At the DFT-r2SCAN level, monoclinic Rb3K4AgF8 in C2/m shows an Ag–F nearest-neighbor distance of 2.55 angstrom, a K–F nearest-neighbor distance of 2.63 angstrom and a Rb–F nearest-neighbor distance of 2.74 angstrom.

According to DFT-r2SCAN, rhombohedral RuSiP3O11 in R-3c has an electric field gradient Vzz at P of 5.29 ×10²¹ V/m² and an EFG asymmetry parameter η at the P site of 0.99.

At the DFT-r2SCAN level, tetragonal Cu4AuZn4 in I4/mmm shows a mean net atomic charge of Cu from Bader analysis of -0.01 e, a mean net atomic charge of Au from Bader analysis of -0.69 e and a mean net atomic charge of Zn from Bader analysis of 0.18 e.

According to r²SCAN+rVV10, C9H14AgN5S3 in P63/m has a N–H nearest-neighbor distance of 1.03 angstrom, a C–H nearest-neighbor distance of 1.09 angstrom, a C–N nearest-neighbor distance of 1.18 angstrom, a C–S nearest-neighbor distance of 1.64 angstrom and an Ag–S nearest-neighbor distance of 2.77 angstrom.

According to r²SCAN+rVV10, Ra4TeI5 in Immm has a Ra–I nearest-neighbor distance of 3.51 angstrom and a Ra–Te nearest-neighbor distance of 3.51 angstrom.

At the DFT-r2SCAN level, hexagonal TbMn6Sn6 in P6/mmm shows an interband imaginary permittivity ε″ at 3 eV of 12 and an interband imaginary permittivity ε″ at 5 eV of 10.

According to DFT-r2SCAN, Y2MnNiAl4 in Amm2 has a net magnetic moment μ of 0.00 μ_B/atom.

At the r²SCAN shifted to the HSE06 gap level, CsH2F3 in P212121 shows an optical absorption edge at 1 μm⁻¹ (direct transitions only) of 9.66 eV, a theoretical blueshift of the absorption onset from the bandgap of 0.40 eV, an optical absorption edge at 10 μm⁻¹ (direct transitions only) of 10.36 eV, an α_direct at λ = 589 nm of 0.00 per μm and a limiting efficiency of a 0.5-micrometre-thick solar cell based on the direct absorption spectrum of 0.0 %.

At the DFT-r2SCAN level, AgWAsO6 in P-31c shows an E_f of -1.48 eV per atom.

According to r²SCAN+rVV10, orthorhombic LiSrIn2Br5 in Cmc2_1 has a modulus of the strontium nuclear quadrupole coupling e²Qq/h of 16.7 MHz and a highest Sr NQR frequency of 2.76 MHz.

According to DFT-r2SCAN, orthorhombic Ag4Zn3Ga4 in Pmmm has an Ag 4d partial density of states at the Fermi level per eV per Ag atom of 0.053, a Zn 3d partial density of states at the Fermi level per eV per Zn atom of 0.008, a Ga 4s partial density of states at the Fermi level per eV per Ga atom of 0.091 and a Ga 4p partial density of states at the Fermi level per eV per Ga atom of 0.34.

According to DFT-r2SCAN, Cu2AsSe4 in P-42m has a V/N of 22.7 Å^3/atom.